HISS run on NbMo2 in I4/mmm, (110) surface, 13.4 Å film finished: work function φ = 4.54 eV
hybrid DFT (HSE06) run on Co9WTa2, (0001) film, about 12 Å thick ({111} on the underlying cubic axes), with Rh for the outermost Co finished: work function φ = 5.27 eV
hybrid DFT (HSE06) run on Ti2BN in Cmcm, (001) surface, 9.0 Å film finished: work function φ = 3.35 eV
hybrid DFT (HSE06) run on GaYGe (11-20) surface in No. 156, 4.1 Å film finished: work function φ = 4.25 eV
DFT (PBEsol) run on Ta3In2Se6 in R32, (10-11) surface, 15.1 Å film finished: work function φ = 4.11 eV
HISS run on Ni4Ir, (100) film, about 8 Å thick ({310} on the underlying cubic axes), with Pt for the outermost Ni (remark: doubtful) finished: work function φ = 4.73 eV
DFT (PBEsol) run on In2AuPd8 (001) surface in No. 12, 18.1 Å film finished: work function φ = 4.55 eV
hybrid DFT (HSE06) run on Si3CSn2 (010) surface in No. 8, 7.7 Å film finished: work function φ = 4.70 eV
DFT (r2SCAN) run on Ru5Zr4Sc (110) surface in No. 123, 9.1 Å film finished: work function φ = 4.24 eV
DFT (PBEsol) run on Ga3Co4Hf2 (010) surface in No. 12, 8.6 Å film finished: work function φ = 4.37 eV
AM05 run on LiLaAg2P2, (10-10) film, about 15 Å thick (on the ordered crystal's own axes), with In for the outermost Ag finished: work function φ = 4.36 eV
HSE12s+SOC run on ScTe4, (100) film, about 13 Å thick, with S for the outermost Te finished: work function φ = 5.63 eV
DFT (r2SCAN) run on AlNb4C2As (11-20) surface in No. 187, 4.8 Å film finished: work function φ = 3.88 eV
vdW-DF2 run on Zn5Pt6Zr (010) surface in No. 65, 18.0 Å film finished: work function φ = 5.11 eV
optB88-vdW run on Mo2RuCu in P4mm, (110) surface, 6.7 Å film finished: work function φ = 4.86 eV
SG4 run on ordered MoSe0.5Te1.5 in No. 6, sheet, 2 layers (remark: doubtful) finished: work function φ = 4.32 eV
v2-sregTM run on Ti3Nb2C5 (100) surface in No. 12, 17.8 Å film finished: work function φ = 3.99 eV
DFT (r2SCAN) run on AlGeTe3, Bi substituting for Ge in a sheet, 1 in 4 finished: work function φ = 5.36 eV
hybrid DFT (HSE06) run on SrPdIn in Pnma, (001) surface, 8.5 Å film finished: work function φ = 2.60 eV
DFT (r2SCAN) run on VPd3 in Pm-3m, (111) surface, 6.6 Å film finished: work function φ = 4.69 eV
MS-PBEl run on Au2Sb in P63/mmc, (11-20) surface, 4.2 Å film (remark: doubtful) finished: work function φ = 4.70 eV
DFT (r2SCAN) run on Cu3NiCo (11-20) surface in No. 160, 5.0 Å film finished: work function φ = 4.38 eV
TM run on CuMg5, (10-10) film, about 9 Å thick ({11-20} on the underlying hexagonal axes), with Ag for the outermost Mg finished: work function φ = 4.24 eV
hybrid DFT (HSE06) run on Au2Ba8P (100) surface in No. 12, 6.6 Å film finished: work function φ = 2.48 eV